wurtzite AlN (P63mc), interstitial O, net spin 1 μB at charge +1 and 0 μB at charge 0 by DD-r2SCAN + one-dimensional multiphonon theory with HSE06 coupling (remark: the same atoms are lower as another defect; such values missed their lab check badly, and real capture can be far faster) → direct multiphonon hole capture cross-section at 300 K, charge state 0 1.5e-15 cm²
amorphous In-Zn oxide (In:Zn = 1:5), O atom (bonded to 1 In and 3 Zn; 2.77 Å from the defect) at interstitial H (charge +1; as a hydroxyl; nearest metals Zn at 2.3 Å, Zn at 2.4 Å, Zn at 2.5 Å, Zn at 2.6 Å and Zn at 3.1 Å) by DFT (r2SCAN) (remark: such values missed their lab check; a learned potential made the glass) → ¹⁷O quadrupolar coupling constant C_Q 2.02 MHz, asymmetry ηQ of the quadrupole coupling tensor 0.48
disilicon dinitride oxide (Cmc21, No. 36), aluminum–aluminum defect pair (Al_Si–Al_Si), charge +1, spin 3/2, about C1 symmetry, nucleus: Si with 1 O at 1.61 Å and 3 N at 1.70 to 1.77 Å, 3.51 Å from the atom with the most spin by r2SCAN on HSE06 geometries → site spin magnetisation (Voronoi-cell integration) -0.005 electrons
diamond-cubic germanium (Fd-3m, No. 227), yttrium on a lattice site (Y_Ge), at the measured lattice, charge 0, spin 1/2, about C3v symmetry, nucleus: Ge with 3 Ge at 2.51 to 2.52 Å and 1 Y at 3.58 Å, with the most spin by hybrid DFT (HSE06) (remark: this charge is never the stable one; probably depends on the cell's size; sensitive to the k-mesh; the isotropic part lacks core polarization) → ⁷³Ge hyperfine principal value A1 (ordered by increasing magnitude) -216 MHz, principal HFCC A(⁷³Ge), intermediate in magnitude -216 MHz, principal component of A(⁷³Ge) with the largest absolute value -237 MHz
Zn2SnO4 (P4122) with 12.5% Ta substitution for Zn (3.1×10²¹ cm⁻³), ordered array of neutral impurities, 6 nearest-neighbor O, pure host's r2SCAN lattice, local symmetry 1, spin-orbit coupling neglected by LAK on r2SCAN geometries (remark: not checked against measurements; its carriers are neither clearly free nor bound) → mean energy of the minority-spin Ta d level in the conduction band above the valence band edge 5.54 eV, E − EV at the bottom of the minority-spin Ta d conduction-band level 4.88 eV, top of the spin-minority Ta d states lying in the conduction band relative to the valence band maximum 6.29 eV, occupied fraction of the Ta d-derived minority-spin level inside the conduction band 0.0 %, share on Ta of the minority-spin Ta d level in the conduction band 49 %
monoclinic HfO2(001) hydroxylated to 7.6 bridged OH groups/nm², Si atom (bonded to 4 F, and to O of the surface) of intact adsorbed SiF4, surface coverage 0.95 nm⁻² by PBEsol ΔSCF on r2SCAN+rVV10 geometries (remark: not checked against measurements) → ΔBE(Si 2p3/2) vs. gas-phase SiF4 (reference Si bonded to 4 F) -3.17 eV
antipolar orthorhombic (Pbca) HfO2 with Sr on 3.12% of cation sites, compensating vacancies on 1.56% and uncompensated vacancies on 3.12% of O sites, stress-free, Hf31SrO61 SQS supercell, one configuration by DFT (r2SCAN) (remark: not checked against measurements) → E − E_Pca2_1 -13.2 meV per formula unit
4H-silicon carbide, magnesium–carbon defect pair (Mg_Si–C_Si), 4H polytype, charge +1, spin 3/2, on the hexagonal site of Si and the quasi-cubic site of Si, about Cs symmetry, nucleus: Si with 4 C at 1.85 to 1.88 Å, 1.85 Å from the atom with the most spin, mean of 2 alike by hybrid DFT (HSE06) → site spin magnetisation (Voronoi-cell integration) 0.019 electrons, local s-channel spin population (PAW-sphere projection) -0.006 electrons, local p-channel spin population (PAW-sphere projection) -0.010 electrons, Nd↑ − Nd↓ in the atom's PAW sphere 0.021 electrons
N dopant at the O site of amorphous Ga-Zn-O with cation ratio Ga:Zn = 2:1, for EF at the conduction band minimum and ½N2 and ½O2 reservoirs, at the oxygen site formerly bound to gallium at 1.83 and 1.84 Å and zinc at 2.02 Å by HISS (remark: a learned potential made the glass; not checked against measurements, and a related check on crystals missed; a single hole may be bound too weakly; one site in one model) → formation energy in charge state 0 4.65 eV
alpha-quartz GeO2 (P3121), vacancy of Ge next to interstitial H, charge -3, C1 symmetry, local vibrational mode: the 3rd highest of 3, mostly of atoms other than the defect's H, in a phonon gap by DFT (r2SCAN) (remark: its lab check passed, but had no case like this) → change in harmonic vibrational frequency on ¹⁸O labelling of one ¹⁶O lying 1.05 Å from the H of the defect -33.4 1/cm
ZrSiO4 (I41/amd), F on O's site next to a vacancy of O, in its lowest form at each charge by DD-r2SCAN (remark: not checked against measurements) → minimum principal component of the elastic dipole tensor, charge state +1, Fermi level at the valence band maximum (positive for expansion) -8.6 eV, elastic dipole tensor, middle principal component, q = +1, EF at VBM, positive if the defect expands the lattice -3.9 eV, maximum eigenvalue of the elastic dipole tensor Pij for q = +1 and EF = E_VBM (positive = expansive) 0.0 eV
cobalt (Fm-3m, No. 225), pair of substitutional titanium (replacing cobalt) and interstitial oxygen atoms, N = 108 sites, r = 3.96 Å, 1 common host neighbour, neighbours of O: 6 Co, moments aligned antiparallel by RPBE on rescaled r2SCAN geometries (remark: not checked against measurements) → pair binding energy (positive when binding is favorable) -0.015 eV
zirconium diboride (P6/mmm, No. 191), osmium diffusion by exchange with a vacancy, substitutional on the Zr site, paired with a Zr vacancy, chemical potentials limited by the elemental phases or spontaneous vacancy formation, competing compounds neglected by DFT (r2SCAN) (remark: this method missed its lab check; may not be converged with the cell's size; diffusion in real samples may be far faster) → Zr-rich activation energy for diffusion via equilibrium vacancies 9.53 eV, B-rich activation energy for diffusion via equilibrium vacancies 6.33 eV
amorphous In-Ga-Zn oxide (In:Ga:Zn = 3:2:1), O atom (bonded to 2 In and 1 Ga; 3.81 Å from the defect) at interstitial H (charge +1; as a hydroxyl; nearest metals Ga at 2.4 Å, In at 2.6 Å, Ga at 2.7 Å, Ga at 3.1 Å and Ga at 3.2 Å) by LAK on r2SCAN geometries (remark: such values missed their lab check; a learned potential made the glass; includes a lasting rearrangement of the glass) → ¹⁷O quadrupolar coupling constant C_Q 4.07 MHz
gaseous Ir(dmae), name: (2-dimethylaminoethoxo)iridium by G0W0@ωB97X-D3(BJ)//ωB97X-D3(BJ) (remark: not checked against measurements) → EB of occupied level 7 (numbered from the HOMO, degenerate levels grouped) 12.0 eV, EB of occupied level 8 (numbered from the HOMO, degenerate levels grouped) 13.1 eV, EB of occupied level 9 (numbered from the HOMO, degenerate levels grouped) 13.3 eV, EB of occupied level 10 (numbered from the HOMO, degenerate levels grouped) 13.8 eV, EB of occupied level 11 (numbered from the HOMO, degenerate levels grouped) 14.0 eV, EB of occupied level 12 (numbered from the HOMO, degenerate levels grouped) 14.7 eV
HZO (Pc, No. 7), hydrogen–aluminum defect pair (H_i–Al_Zr), polar orthorhombic phase, Hf and Zr in alternate (001) planes, charge -1, spin 1/2, about C1 symmetry, nucleus: O with 2 Zr at 2.11 to 2.30 Å and 2 Hf at 2.13 to 2.17 Å, 2.3 Å from the atom with the most spin by r2SCAN on HSE06 geometries (remark: this charge is never the stable one; in a test radical the isotropic part was over 25% off the all-electron value) → ¹⁷O Fermi contact term -12.3 MHz, axial component of the ¹⁷O hyperfine tensor, (A∥ − A_iso)/2 -6.30 MHz
S_Si point defect near the Si4O5N2/Si(001) interface, Si side of interface 1, d = 2.9 Å by TASK (remark: one site in one model; the same calculation in HSE06 missed its lab check) → trap energy ET − EV for the +1/0 transition, referenced to the Si valence band 0.74 eV
trinickel aluminide (Pm-3m, No. 221), interstitial bromine (Br_i) diffusion, the diffusing bromine pushes a host nickel atom off its site and takes its place along the way by RPBE on rescaled r2SCAN geometries (remark: not checked against measurements; run without spin, though r2SCAN would give the crystal moments; the small cell strains the interstitial, raising its energy; the small cell strains the saddle, raising its energy) → classical energy barrier to three-dimensional migration (no ZPE) 0.63 eV, migration energy Em for three-dimensional diffusion including r2SCAN ZPE 0.61 eV
reaction Ru(C6H6)(chd)* + O* → Ru(cyclo[CCHCHCHCHCH])(chd)* + OH* on Ru(0001) precovered with 7.5 O per nm², 1.59 nm² cell, chd: 1,3-cyclohexadiene by r2SCAN+rVV10//rev-vdW-DF2 (remark: the same calculation in rev-vdW-DF2 missed its lab check on clean surfaces' barriers; a lower path, on which other bonds change too, may exist; the clean surface's cell may differ in width) → ΔΔE_TS (covered − clean, each vs. gas phase) 1.38 eV
amorphous MgSiO3 network, one Ar atom by transition-state theory on PBE0-D3(BJ) on r2SCAN+rVV10 geometries (remark: not checked against measurements; a learned potential made the glass; uncertain by an order of magnitude or more; a real film may be far more permeable; in some cells a lower path may be missing, or one of the path's saddles is unconfirmed, so the barrier may be too low) → log10 P (P in mol m⁻¹ s⁻¹ Pa⁻¹, dilute gas, 25 °C, median of 5 cells) -71.9, log10 P (P in mol m⁻¹ s⁻¹ Pa⁻¹, dilute gas, 200 °C, median of 5 cells) -50.6, log10 P (P in mol m⁻¹ s⁻¹ Pa⁻¹, dilute gas, 400 °C, median of 5 cells) -39.8, log10 P (P in mol m⁻¹ s⁻¹ Pa⁻¹, dilute gas, 900 °C, median of 5 cells) -28.9
α-cristobalite SiO2(101) surface with 4.9 single silanol groups per nm², band of the Si-O stretch of OH bonded to Si (mixed with the motion of the slab's own bonds; bend of OH bonded to Si; the higher in wavenumber of 2 such; one mode per cell) at the reacting site before the step B-O-H* + Hf(NMe2)4 → B-O-Hf(NMe2)3* + HNMe2 (earlier: BCl3 binds at O-H and loses Cl as HCl, then H2O replaces the grafted group's Cl with OH, releasing HCl (twice)), lateral cell size 1.6 nm² by DFT-PBEsol → mean length of the bonds involved in the stretch 1.616 angstrom
a shorted capacitor of polar (Pca21) HfO2 (001) between Ti-ended TiN(111) electrodes, 8 cation planes thick, rock-salt TiN strained to fit the film, abrupt single-domain model, polarization counted from cubic fluorite, with 1/2 O added and 1/2 H added for each outermost cation at its top interface, at the bottom electrode by LDA on r2SCAN+rVV10 geometries (remark: the same calculation in r2SCAN+rVV10 missed its lab check; includes any change in the interface's bonding) → change in the interfacial barrier EC − EF on ferroelectric switching (P away from minus toward the electrode) -0.17 eV
cubic diamond (carbon), hydrogen–aluminum defect pair (H_i–Al_C), net spin moment: 1 μB for charge -1, 0 μB for charge -2 by HISS (remark: the pair isn't bound at some charges; such values missed their lab check) → classical (Franck-Condon) emission energy for radiative electron capture at charge -1 0.33 eV, vertical optical ionization energy, electron to the conduction band, initial charge state -2 0.82 eV, vertical luminescence energy for valence-band hole capture, initial defect charge -2 5.20 eV, vertical optical ionization energy, hole to the valence band, initial charge state -1 5.69 eV
amorphous Ga-Zn oxide (Ga:Zn = 1:5), O atom (neighbours Ga at 1.87 Å (which has 4 O), Zn at 1.96 Å (4 O), Zn at 2.02 Å (3 O), Zn at 2.26 Å (4 O); 2.62 Å from the defect) at an O vacancy (charge 0; the missing O was bonded to 1 Ga and 2 Zn; nearest metals Ga at 1.5 Å, Zn at 1.5 Å, Zn at 1.8 Å, Ga at 3.1 Å and Zn at 3.2 Å) by r2SCAN ΔSCF (remark: not checked against measurements; a learned potential made the glass) → O 1s core-level shift (CLS) from the mean O binding energy in the pristine film 0.12 eV
niobium nitride (Nb4N3) (I4/mmm, No. 139), Re solute, chemical-potential range limited by precipitation of the pure elements or by vacancies forming spontaneously, without other compounds as competing phases by RPBE on r2SCAN geometries (remark: not checked against measurements; this route is in doubt) → activation energy for interstitial diffusion at equilibrium under Nb-rich conditions, referenced to the most stable site 7.30 eV, activation energy for interstitial diffusion at equilibrium under N-rich conditions, referenced to the most stable site 8.68 eV
zinc-blende InP (F-43m), O on P's site next to Si on In's site, charge +2 by DFT (r2SCAN) (remark: such values missed their lab check, which had only other elements; one k-point can split like atoms by about 0.3 eV) → P 2p binding-energy shift from the defect-free crystal in the initial-state approximation (average of 2 atoms 2.7 Å from the defect center) 0.67 eV, P 2p binding energy shift relative to defect-free bulk in the initial-state approximation (single atom 2.8 Å from the defect centre) 0.80 eV, In 3d binding energy shift relative to defect-free bulk in the initial-state approximation (single atom 2.9 Å from the defect centre) 1.08 eV, In 3d binding-energy shift from the defect-free crystal in the initial-state approximation (average of 2 atoms 3.9 Å from the defect center) 1.09 eV, In 3d binding-energy shift from the defect-free crystal in the initial-state approximation (average of 2 atoms 4.0 Å from the defect center) 0.40 eV, P 2p binding-energy shift from the defect-free crystal in the initial-state approximation (average of 2 atoms 4.2 Å from the defect center) 0.41 eV
amorphous In-Ga oxide (In:Ga = 1:5), O atom (bonded to 3 Ga; to 2 Ga without the defect; 3.54 Å from the defect) at an O vacancy holding one H (charge +1; as H on metal; the missing O was bonded to 3 Ga; nearest metals Ga at 1.9 Å, Ga at 2.1 Å, Ga at 2.4 Å, Ga at 3.4 Å and Ga at 3.6 Å) by DFT (r2SCAN) (remark: such values missed their lab check; a learned potential made the glass; includes a lasting rearrangement of the glass; the sign means little, as η is near 1) → ¹⁷O quadrupolar coupling constant C_Q -5.98 MHz, asymmetry ηQ of the quadrupole coupling tensor 0.93
amorphous Ga-Zn-O with Ga:Zn = 5:1, O atom (bonded to 3 Ga; 3.03 Å from the defect) at interstitial H (charge -1; as a hydroxyl; nearest metals Zn at 2.5 Å, Ga at 2.5 Å, Ga at 2.6 Å, Ga at 2.6 Å and Ga at 2.8 Å) by LAK on r2SCAN geometries (remark: such values missed their lab check; a learned potential made the glass; metals trap two of the electrons) → ¹⁷O quadrupolar coupling constant C_Q 4.50 MHz
dinickel silicide (Pnma, No. 62), sulfur interstitial (S_i), alternative low site, S in a 4 Ni + 2 Si environment, host Si displaced, 1.04 Å from the nearest perfect-lattice Si site by DFT (r2SCAN) (remark: rough, from a coarse k-mesh) → defect relaxation volume 21.4 Å³
tin on the zinc site near the interface of a-Al2O3 on a-InGaZn4O7, z = 2.7 Å into a-InGaZn4O7 (z = 0 at interface 2), bonding neighbors: 4 O by TASK (remark: one site in one model; a metastable level in HSE06; the glass itself may hold the carrier; not converged with the cell's size; the same calculation in HSE06 missed its lab check) → (+1/0) charge transition level above the a-InGaZn4O7 VBM 0.74 eV
divanadium nitride (P-31m, No. 162), oxygen interstitial (O_i), alternative low-energy site, O kicks out a host N atom and occupies its site, coordinated by 6 V and 1 N, 0.17 Å from the nearest ideal N position, with host N displaced off-lattice by DFT (r2SCAN) → O Bader charge -1.35 e, QTAIM atomic basin volume of O 8.3 Å³
Si0.5Ge0.5(100) dimer row with OH on Si and H on Ge in every dimer, alternating side to side, band of the Si-O stretch of OH bonded to Si (mixed with the bend of OH bonded to Si; motion of the slab's own bonds; the lower in wavenumber of 2 such; 3 modes per cell) at the reacting site before the step O-H* + MoO2Cl2 → O-MoO2Cl* + HCl, lateral cell size 1.2 nm² by DFT-PBEsol (remark: one random arrangement of the alloy) → mean length of the bonds involved in the stretch 1.670 angstrom